formula, system, theory, remark, result
a-GaZnO (Ga:Zn = 1:5), "O atom (bonded to 4 Zn; 3.49 Å from the defect) at interstitial H (charge +1; as a hydroxyl; nearest metals Ga at 2.5 Å, Zn at 2.6 Å, Zn at 2.9 Å, Zn at 2.9 Å and Zn at 3.0 Å)", LAK on r2SCAN geometries, such values missed their lab check; a learned potential made the glass, ¹⁷O quadrupolar coupling constant C_Q 1.83 MHz
a-InZnO (In:Zn = 1:3), "O atom (bonded to 3 Zn at 1.87 to 1.91 Å), defect-free, melt-quenched sample 7", r2SCAN with semicore states, such values missed their lab check; a learned potential made the glass, ¹⁷O quadrupolar coupling constant C_Q 4.29 MHz
amorphous In-Ga-Zn oxide (In:Ga:Zn = 2:3:1), "O atom (bonded to 2 In and 1 Ga at 1.81 to 2.24 Å), defect-free, quenched sample 8", LAK on r2SCAN geometries, such values missed their lab check; a learned potential made the glass, ¹⁷O quadrupolar coupling constant C_Q 5.02 MHz
amorphous 3:1:1 indium-gallium-zinc oxide, "O atom (bonded to 2 In and 1 Zn; 3.60 Å from the defect) at an O vacancy holding one H (charge -1; as H on metal; the missing O was bonded to 2 In, 1 Ga and 1 Zn; nearest metals Zn at 2.0 Å, Ga at 2.1 Å, In at 2.3 Å, In at 2.5 Å and In at 3.2 Å)", r2SCAN, "such values missed their lab check; a learned potential made the glass; it may ionize in a larger cell; metals trap two of the electrons, and in HSE06 such forms are almost never as stable as charge +1; the sign means little, as η is near 1", ¹⁷O quadrupolar coupling constant C_Q 2.52 MHz; EFG tensor asymmetry 0.94